First-principles data

crystal, symmetry, method, atomic volume [A^3/atom]
tetragonal Ba4Am3O10, #139, DFT-r2SCAN, 18
monoclinic Y2IrSi2, #12, DFT-r2SCAN, 20
tetragonal Sc12RhIn3, #123, DFT-r2SCAN, 22
monoclinic Ba2OAtF, #12, r2SCAN+rVV10, 29